We ran DFT-r2SCAN on MoCrSi4 [C2/m] and found that its absorption cross section per unit volume of a small sphere in water from 400 to 700 nm is 3.4 μm²/μm³ and its absorption cross section per unit volume of a small sphere in water from 700 to 1350 nm is 1.5 μm²/μm³.

We ran DFT-r2SCAN on Sn₂La₂Sr [P4/mbm, No. 127] and found that its absorption cross section per unit volume of a small sphere in water from 400 to 700 nm is 16 μm²/μm³ and its absorption cross section per unit volume of a small sphere in water from 700 to 1350 nm is 4.7 μm²/μm³.